Simulation summary

crystal & space group & functional & Fermi-level density of states [per eV per atom] \\
\hline
RuCuZn$_6$ & No. 65 & r²SCAN & 0.38 \\
Y2TiPt3Ge4 & P-4m2 & r²SCAN & 0.36 \\
La$_2$RuGe & No. 11 & r²SCAN & 0.75 \\
In3O3N & Ima2 & r²SCAN & 0.012 \\
Nb2VW & P4/mmm & r²SCAN & 0.82 \\
Ca$_2$FeIr$_3$Ga$_4$ & No. 115 & r²SCAN & 0.40 \\
Y$_3$Co$_6$Sn$_5$ & No. 71 & r²SCAN & 0.64 \\
BaZn2Ga2 & I4/mmm & r²SCAN & 0.42 \\